Calculations on AgNCO (Cmcm, No. 63) (-0.8% isotropic strain within the (010) plane) with RS-DDH yield a calculated minimum direct band gap of 4.242 eV.

Calculations on Ca₂AuBi (Fm3̄m, No. 225) with DFT-r2SCAN yield a min. optical phonon freq. at Γ (imag. as negative) of 35.64 1/cm.